compound & symmetry & system & method & remark & result \\
\hline
YClBr$_{2}$ & C2/m & - & rev-vdW-DF2 & - & volume per atom 33 Å^3/atom \\
BiGaTe$_{2}$ & R$\bar{3}$m & - & PBEsol & - & volume per atom 30 Å^3/atom \\
tetragonal WCoSr$_{2}$O$_{6}$ & - & (100) face, 8.3 Å thick film & HSE06 & not the ground state; doubtful: this k-mesh is coarse for a metal & electron affinity (EA) 3.6 eV \\
Ga$_{2}$S$_{2}$Te & I4$_{1}$md & substitutional Br impurity at the Te site, substitution level 1/6 & PBEsol & doubtful & substitutional energy 0.4 eV \\
GaPtBa$_{2}$ & R3m & (11$\bar{2}$0) face, 4.5 Å thick film & rev-vdW-DF2 & - & D(E) averaged from about 0.2 eV below to about 0.2 eV above E$_{F}$ 0.652 states/eV per atom \\
AuHfN & I4/mmm & (100) face, 7.7 Å thick film & r2SCAN & doubtful & D(E) averaged from about 0.2 eV below to about 0.2 eV above E$_{F}$ 0.350 states/eV per atom \\
Zn$_{3}$Zr & P6$_{3}$/mmc & (0001) face, 8.6 Å thick film & HISS & - & WF 3.8 eV \\
GaFeMn & I4mm & - & PET-OMat-S (machine-learned potential) & - & ΔH$_{f}$ -0.1 eV per atom \\
Cu$_{3}$CoTi$_{4}$ & I4mm & (100) face, 10.7 Å thick film & PBEsol & - & D(E) averaged from about 0.2 eV below to about 0.2 eV above E$_{F}$ 0.864 states/eV per atom \\
L21 AlCo$_{2}$Ti & - & substitutional Fe impurity at the Co site, substitution level 1/16 & PET-OMat-S (machine-learned potential) & - & substitutional energy 0.2 eV \\
GaAl3As3Sb & Pmm2 & - & r2SCAN & - & calculated largest spacing between adjacent energy levels near the Fermi level 1.236 eV; calculated E$_{LUMO}$ − E$_{HOMO}$ 1.236 eV \\
SnPd$_{4}$Sc$_{2}$Mg & R$\bar{3}$m & neutral Pd monovacancy (next to 3 Mg, 6 Pd, 4 Sc and 1 Sn), calculated in a cell of 32 atoms & PBEsol & - & D(E) averaged from about 0.4 eV below to about 0.4 eV above E$_{F}$ 0.483 states/eV per atom \\